According to MACE-MPA-0 (machine-learned potential), MgPbCdSnTe₄ in P2/m has a lowest zone-center optical phonon frequency (negative if imaginary) of 30.86 cm-1. According to r2SCAN, BeNa₂I₃Br in Cm has a lowest zone-center optical phonon frequency (negative if imaginary) of 31.72 cm-1, an average ε_∞ of 3.004 and a polarization-averaged long-wavelength refractive index of 1.733. According to r2SCAN, SrMgAu₂Al₂ in P3̄m1 has a lowest zone-center optical phonon frequency (negative if imaginary) of 61.28 cm-1. At the HSE12s level, Mo₃Pt in P2/m shows a lowest zone-center optical phonon frequency (negative if imaginary) of 42.66 cm-1.